compound & case & functional & remark & polar displacement in the middle of the film as a fraction of the bulk value, along the bulk displacement direction [%] & abs. IP polar displacement, cations vs. anions, film center [Å] & mid-film cation–anion polar displacement (out-of-plane magnitude) [Å] \\
\hline
free-standing HfO2 slab (parent phase: polar orthorhombic Pca21, orientation: (010), cation layers: 6) & polar axis along c, 2 O replaced by NH on each surface per 26 Å² cell & r²SCAN+rVV10 & not checked against measurements & 90 & 0.258 & 0.000 \\